* YSc$_{2}$Cu (space group Cmcm), neutral Cu-on-Sc antisite defect, 32-atom host supercell, chemical potentials taken from the elemental phases: DFT (PBEsol) defect formation enthalpy ΔH$_{f}$ 0.42 eV
* InAlTe$_{3}$ (001) surface (space group P2$_{1}$/c), thickness t = 11.1 Å: HSE03 electron affinity (EA) 4.16 eV